Q: What does PET-MAD scaled to r²SCAN, in a cluster expansion on structures that the potential relaxed and DFT didn't give for Y2ZnPbBi (P63/mmc) (pair: Bi Pb) (remark: or higher)?
A: The order–disorder transition temperature from an MLIP-based cluster expansion scaled to DFT is 4000 K and the temperature of complete disorder from a cluster expansion fitted to a machine-learned potential and scaled to DFT is 4000 K.